Sc2Si4O11 (space group P-1) by LDA (remark: doubtful) → directional harmonic mean hole mass ⟨1/mh*⟩⁻¹ 5.491 m_e
Zr3Ni4Ge2Si2 (space group #71), +1% biaxial strain parallel to (010) by PET-OMat-S (machine-learned potential) → elastic strain energy 2.683 meV atom⁻¹, average in-plane stress (σxx + σyy)/2 (tensile > 0) 2.884 GPa
NiCu6Al (space group P4/mmm) by mBEEF → density of states within about 0.2 eV of the Fermi energy 0.403 states/eV per atom
ordered Sc0.25Ga0.25Al0.5N (space group #6), Pm site ordering, fraction of unlike pairs = 62% by GW (G₀W₀@HSE06) → calculated bandgap 4.94 eV
RuSnPb (space group Ima2) by PBEsol+SOC → density of states within about 0.2 eV of the Fermi energy 0.783 states/eV per atom
ScAgGa (space group #189) by HSE06 → calculated bandgap 0.00 eV
MgVSe2 (space group #12) by PBEsol → V/N 18.8 Å3/atom
LaInAl2O6 (space group #155) by SCAN (remark: doubtful) → directional harmonic mean hole mass ⟨1/mh*⟩⁻¹ 1.744 m_e
YSc4Ir5 (space group #123), +2.4% biaxial strain parallel to (001) by PET-OMat-S (machine-learned potential) → elastic strain energy 11.14 meV atom⁻¹, average in-plane stress (σxx + σyy)/2 (tensile > 0) 4.175 GPa
Sn3CdS4 (space group #221) by PET-OMat-S (machine-learned potential) → bulk modulus B0 58 GPa
In2AlGaSe6 (space group R3m), +1.5% uniaxial strain along [11-20], other dimensions held by rev-vdW-DF2 → electron band mass 0.10 m_e
ordered Sc0.75In0.25N (space group #221) by PBEsol (remark: doubtful) → mean high-frequency relative permittivity 12.63, directionally averaged long-wavelength refractive index 3.554
HfTi3SiC2 (space group #63) by PET-MAD-S 1.6 (machine-learned potential) → V/N 13.3 Å3/atom
Hf3SbN (space group #221) by PET-OMat-S (machine-learned potential) → V/N 17.8 Å3/atom
TaPd7 (space group Fm-3m) by PET-OMat-S (machine-learned potential) → formation enthalpy -0.27 eV per atom
C2ClNO (space group P-1) by rev-vdW-DF2 → V/N 17.2 Å3/atom
Cu2CrSe4 (space group #40) by HSE12 → calculated bandgap 0.00 eV
CaMnWO6 (space group P312) by BEEF-vdW → formation enthalpy -2.35 eV per atom
A15 Nb3Ir, -0.5% strain applied along the [111] axis by r2SCAN → lattice parameter a 5.144 Å, ρ_calc 11.49 g/cm3, average nearest-neighbor distance 2.647 Å, distance from iridium to the closest atom in its first coordination shell 2.870 Å, longest Ir–neighbour distance in the first coordination sphere 2.881 Å, mean transverse normal strain 0.168 % [measured: unstrained Nb3Ir (A15, Pm-3n): a = 5.131 Å (298 K); unstrained Nb3Ir (Pm-3n): density = 11.52 g/cm³]
VCrPt6 (space group #123), -0.75% biaxial strain parallel to (001) by MACE-MPA-0 (machine-learned potential) → V/N 15.0 Å3/atom
In4CO4 (space group #36) by SevenNet-l3i5 (machine-learned potential) → minimum optical phonon frequency ω_min at the Γ point (imaginary modes negative) 48.46 cm-1
MnPtBi2O8 (space group #65) by r2SCAN (remark: doubtful: it includes the strain energy of another functional's geometry) → formation enthalpy -1.11 eV per atom
Zn3In2Se6 (space group #146) by MACE-MPA-0 (machine-learned potential) → formation enthalpy -0.64 eV per atom
Mn2Rh5Cu (space group #139), at a pressure of 4 GPa by PBEsol (remark: not the ground state) → V/N 12.8 Å3/atom